Simulation summary

We ran HSE06 on r²SCAN+rVV10 geometries on a free-standing (001) film of 6 cation layers cut from tetragonal (P42/nmc) ZrO2 (indexed on a 3.6 × 3.6 × 5.2 Å cell, with 2 NH3 taken up on each face per 26 Å² cell) (remark: not checked against measurements; the bare film is only metastable; it may have no barrier to the lower form; only metastable) and found that its energy change from the bare film (per NH3 taken up, negative if favorable) is -0.646 eV.
When a nonpolar o-phase (Pbcn) Hf0.5Zr0.5O2 (100) film with 6 layers of metal ions and vacuum on both sides (indexed with a = 4.9 Å, b = 5.7 Å, c = 5.2 Å, Hf and Zr on alternating planes, each surface with 1 × (2 F in place of one O) per 30 Å²) is calculated with r²SCAN on r²SCAN+rVV10 geometries (remark: not checked against measurements; the bare film is only metastable), the energy change from the bare film (per O replaced by 2 F, taking up HF and giving off H2O, negative if favorable) is -2.962 eV.
We ran one-shot HSE06 on r²SCAN+rVV10 orbitals and geometries on a free-standing (011) film of 12 cation layers cut from polar orthorhombic (Pca21) HfO2 (polar axis c, with 1 × (OH⁻ added on the positive face and H⁺ added on the negative face) per 37 Å² cell) (remark: not checked against measurements; the bare film is only metastable) and found that its energy change from the bare film (per pair of charges put on the faces, taking up H2O, negative if favorable) is -3.414 eV.